Within optB88-vdW on rev-vdW-DF2 geometries, an ordered monolayer of the alkyne C6H10 (Ge-H* + R-C≡CH → Ge-CH=CHR*, R = butyl) on H-passivated Ge(100)-2×1 surface with H–Ge–Ge–H dimers (packing density 3.13 molecules/nm², 1 per supercell) (remark: not checked against measurements) is found to have a ΔE_rxn per molecule (vs uncoated surface + gas, negative if favourable) of -2.29 eV.
An ordered monolayer of the amine C6H7N (R-NH2 → RNH2*, R = phenyl) on clean Mo(110) (packing density 4.09 molecules/nm², 2 per supercell) was studied in rev-vdW-DF2 (remark: not checked against measurements), where its ΔE_rxn per molecule (vs uncoated surface + gas, negative if favourable) equals -1.20 eV, its grafting energy per unit area from the vapour onto the ungrafted surface (negative = favourable) equals -4.9 eV/nm² and its Φ_bare equals 4.85 eV.
Within optB88-vdW on rev-vdW-DF2 geometries, an ordered monolayer of the phosphonic acid C6H7O3P (R-PO(OH)2 → RPO3H* + ½ H2, R = phenyl) on clean Au(111) (packing density 3.92 molecules/nm², 2 per supercell) (remark: not checked against measurements; without the herringbone reconstruction) is found to have a ΔE_rxn per molecule (vs uncoated surface + gas, negative if favourable) of -0.94 eV.
An ordered monolayer of the silanetriol C11H26O4Si (O-H* + R-Si(OH)3 → O-Si(OH)2R* + H2O, R = 11-hydroxyundecyl) on hydroxylated α-Al2O3(0001), with 15.3 bridging OH per nm² (5.11 molecules per nm², 1 per cell) was studied in BEEF-vdW on rev-vdW-DF2 geometries (remark: not checked against measurements; the silanes aren't cross-linked), where its ΔE_rxn per molecule (vs uncoated surface + gas, negative if favourable) equals -0.24 eV.
Within r2SCAN+rVV10 on rev-vdW-DF2 geometries, an ordered monolayer of the phosphonic acid C2H7O3P (R-PO(OH)2 → RPO3H* + H*, R = ethyl, H* on a surface anion) on (001) face of bare monoclinic HfO2 (packing density 2.53 molecules/nm², 2 per supercell) (remark: not checked against measurements; protons moved, so the layer isn't quite the equation's product; includes a rearrangement of the surface) is found to have a ΔE_rxn per molecule (vs uncoated surface + gas, negative if favourable) of -4.45 eV.
Within BEEF-vdW on rev-vdW-DF2 geometries, an ordered monolayer of the sulfonic acid C6H6O3S (R-SO3H → RSO3* + H*, R = phenyl, H* on a surface anion) on (001) face of bare monoclinic WO3 (packing density 1.84 molecules/nm², 1 per supercell) (remark: not checked against measurements; protons moved, so the layer isn't quite the equation's product) is found to have a ΔE_rxn per molecule (vs uncoated surface + gas, negative if favourable) of -1.04 eV.
An ordered monolayer of the alkyne C12H5F17 (Si-H* + R-C≡CH → Si-CH=CHR*, R = 1H,1H,2H,2H-perfluorodecyl) on Si(111) surface whose outermost atoms are each bonded to one terminal H (packing density 2.61 molecules/nm², 1 per supercell) was studied in rev-vdW-DF2 (remark: not checked against measurements), where its ΔE_rxn per molecule (vs uncoated surface + gas, negative if favourable) equals -2.62 eV and its grafting energy per unit area from the vapour onto the ungrafted surface (negative = favourable) equals -6.8 eV/nm².
Within optB88-vdW on rev-vdW-DF2 geometries, an ordered monolayer of the alcohol C18H38O (R-OH → RO* + ½ H2, R = octadecyl) on clean Cu(111) (packing density 4.55 molecules/nm², 1 per supercell) (remark: not checked against measurements) is found to have a ΔE_rxn per molecule (vs uncoated surface + gas, negative if favourable) of -2.35 eV.
Within BEEF-vdW on rev-vdW-DF2 geometries, an ordered monolayer of the thiol C12H23F3S (R-SH → RS* + H*, R = 12,12,12-trifluorododecyl, H* on a surface anion) on clean anatase TiO2(101) surface (packing density 3.45 molecules/nm², 2 per supercell) (remark: not checked against measurements; protons moved, so the layer isn't quite the equation's product) is found to have a ΔE_rxn per molecule (vs uncoated surface + gas, negative if favourable) of -1.41 eV.
An ordered monolayer of the phosphonic acid C4H11O3P (R-PO(OH)2 → RPO3H* + ½ H2, R = butyl) on bare Ta(110) (3.72 molecules per nm², 2 per cell) was studied in optB88-vdW on rev-vdW-DF2 geometries (remark: not checked against measurements), where its ΔE_rxn per molecule (vs uncoated surface + gas, negative if favourable) equals -3.49 eV.
Within rev-vdW-DF2, an ordered monolayer of the carboxylic acid C13H23F3O2 (R-COOH → RCOO* + ½ H2, R = 12,12,12-trifluorododecyl) on bare Ru(0001) (3.17 molecules per nm², 1 per cell) (remark: not checked against measurements) is found to have a ΔE_rxn per molecule (vs uncoated surface + gas, negative if favourable) of -2.24 eV, a grafting energy per unit area from the vapour onto the ungrafted surface (negative = favourable) of -7.1 eV/nm² and a Φ_bare of 5.34 eV.
Within BEEF-vdW on rev-vdW-DF2 geometries, an ordered monolayer of the carboxylic acid C13H26O2 (R-COOH → RCOO* + ½ H2, R = dodecyl) on clean Ag(111) (packing density 4.63 molecules/nm², 1 per supercell) (remark: not checked against measurements) is found to have a ΔE_rxn per molecule (vs uncoated surface + gas, negative if favourable) of -0.75 eV and a Φ_bare of 4.65 eV.